DFT results

Within r2SCAN, Ni₄SiY (space group #65) is found to have a V/N of 13 Å3/atom.